With LAK, we obtain for interstitial H in a heterostructure of amorphous HfO2 between TiN(001) electrodes (at interface 1, 1.6 Å away from the last atomic plane of the electrode, 8.6×10¹³ cm⁻²) (remark: one site in one model; includes a wider rearrangement of the stack; not checked against measurements) an E_f(EF,electrode) relative to molecular H2 of -0.82 eV.